LAK run on MoTe2 (space group P-6m2), sheet, 4 layers finished: electron effective mass m* = 0.54 m_0
GGA-PBEsol run on Ag₂Zn₈Ga (space group C2/m, No. 12), (001)-oriented surface, 19.0-Å-thick slab finished: density of electronic states g(E) within roughly 0.2 eV on either side of the Fermi level = 0.273 states/eV per atom
PBEsol+DMFT run on Cs2TlMnCl6 (space group Fm-3m), neutral Tl-on-Cs antisite, 40-atom cell finished: maximum long-time d-shell magnetic moment in the paramagnetic phase = 4.472 μ_B, largest instantaneous d-shell magnetic moment = 4.540 μ_B
MS0 run on Nb2Se (space group C2/m), (100) surface, 20.8 Å film (remark: doubtful: it includes the strain energy of another functional's geometry) finished: surface energy per unit area = 0.96 J/m2
r²SCAN run on ScAu2Si (space group Cmcm), (001) surface, 3.5 Å film finished: electron work function = 4.56 eV
HSE run on Ta2N (space group P-31m), Cd substituting for Ta, 1 in 18 (remark: doubtful: it includes the strain energy of another functional's geometry) finished: substitution energy E_sub = 3.57 eV
HSE run on MgZn2S2Se (space group Imm2), (010) surface, 11.8 Å film finished: computed band-gap energy = 3.26 eV
GGA-PBEsol run on InAl5P5Sb (space group Cm), neutral P vacancy (site 3 of 5), 36-atom cell, from the pure elements finished: formation energy = 3.77 eV
GGA-PBEsol run on Ag₄Al₃ (space group Immm, No. 71), (100)-oriented surface, 7.6-Å-thick slab finished: surface energy per unit area = 1.15 J/m2
r2SCAN+rVV10 run on Mn2FePdNi2 (space group P4mm) finished: density of electronic states g(E) within roughly 0.2 eV on either side of the Fermi level = 0.459 states/eV per atom, spin polarization ratio near the Fermi energy = -41.42 %, largest on-site spin moment = 3.967 μ_B
WC run on chromium diphosphide, (100) slab, thickness: approx. 7 Å finished: density of electronic states g(E) within roughly 0.2 eV on either side of the Fermi level = 0.540 states/eV per atom
r²SCAN run on FrSeO₂F (space group P2₁/m, No. 11), (010)-oriented surface, 9.9-Å-thick slab finished: conduction band minimum below the vacuum level = 2.95 eV
HISS run on ordered K₀.₄Li₀.₆Br (space group C2/m, No. 12), (010)-oriented surface, 6.3-Å-thick slab finished: conduction band minimum below the vacuum level = 1.59 eV
r2SCAN+rVV10 run on MnZnTi₂O₆ (space group R3, No. 146), Al-on-Zn substitution (AlZn), substituted fraction x = 1/4 finished: largest on-site spin moment = 4.202 μ_B
r2SCAN+D3(BJ)-ATM run on Ba3Zn4Si4 (space group C2/m), Cd substituting for Zn (4-fold site), 1 in 12 finished: density of electronic states g(E) within roughly 0.4 eV on either side of the Fermi level = 0.291 states/eV per atom
r²SCAN run on Ta3In2Se6 (space group R32) finished: density of electronic states g(E) within roughly 0.4 eV on either side of the Fermi level = 0.305 states/eV per atom